VRh3 (space group R-3m) by DFT-LDA → average DOS within approximately ±0.4 eV of the Fermi level 0.792 states/eV per atom
Au2InSn3 (space group P-4m2) by MACE-MPA-0 (machine-learned potential) → shear modulus (VRH average) 15.55 GPa, Young's modulus (Voigt–Reuss–Hill average) 43.22 GPa, elastic constant C11 85.29 GPa, elastic constant C12 59.76 GPa, elastic constant C13 50.58 GPa, elastic constant C33 93.42 GPa
Ba2H3Br (space group P-3m1), shear strain of +1.5% between the [11-20] and [1-100] directions by HSE → calculated direct gap Eg,dir 3.437 eV
PtPd6Ag (space group Fm-3m), keeping the PtPd6Cu lattice by r²SCAN → average nearest-neighbor distance 2.742 Å, average distance from the Ag site to its 12 nearest neighbors 2.742 Å
HfAuCu4 (space group F-43m), +2% (001) biaxial strain by r²SCAN → mean atomic volume 13.9 Å3/atom
Sr3Sc2Au2O5Se2 (space group I4/mmm) by MACE-MPA-0 (machine-learned potential) (remark: without LO-TO splitting) → highest Γ-point phonon frequency 708 cm-1
LaRhP (space group P-6m2) by WC+SOC → average DOS within approximately ±0.2 eV of the Fermi level 0.683 states/eV per atom, average Fermi velocity 4.034 10⁵ m/s
CrTiCoSi (space group F-43m) by r²SCAN (remark: doubtful: the run may have ended in a false, metastable or unconverged electronic or spin state) → magnetic moment per atom 1.22 μB/atom